Computed values

| Compound | Symmetry | Theory | Result |
|---|---|---|---|
| Na$_{2}$HgPb | F$\bar{4}$3m | r²SCAN | ΔH$_{f}$ -0.3 eV atom⁻¹ |
| C$_{6}$H$_{4}$ClCu$_{2}$N$_{5}$ | Cc | r²SCAN+rVV10 | dE_g/dP -19.6 meV/GPa; calculated dE_g/d ln V 0.52 eV; calculated volume deformation potential of the minimum direct band gap 0.42 eV; modulus of hydrostatic compression 26.6 GPa |
| Ca3Cr3N5 | P-1 | r²SCAN | average net Bader charge per Ca atom 1.43 e; average net Bader charge per Cr atom 1.35 e; average net Bader charge per N atom -1.67 e |
| Sr$_{4}$BiNTe | Cmcm | r²SCAN+rVV10 shifted to the HSE06 gap | n (E ∥ a, λ = 589 nm) 3.08; refractive index for 589 nm light polarised parallel to the b-axis 3.00; refractive index n$_{c}$ at 589 nm 3.15 |